Eu2FeH6 in Fm-3m, -1% biaxial strain in the (001) plane
functional: N12
frequency of the lowest Γ-point optical mode (negative values denote imaginary frequencies): 111.4 cm^-1

Ga5N3As2 in R3m, -1% biaxial strain in the (10-10) plane
functional: CHGNet 0.3.0 (machine-learned potential)
frequency of the lowest Γ-point optical mode (negative values denote imaginary frequencies): 34.20 cm^-1

Sc<sub>2</sub>SbS in R-3m
functional: HSE06
frequency of the lowest Γ-point optical mode (negative values denote imaginary frequencies): 171.1 cm^-1

CsNbCl<sub>6</sub> in R-3, P = 2 GPa
functional: PBEsol
frequency of the lowest Γ-point optical mode (negative values denote imaginary frequencies): 61.45 cm^-1